According to MACE-MPA-0 (machine-learned potential), InGa3AlBP6 (P1) has an E_f of -0.3 eV atom⁻¹.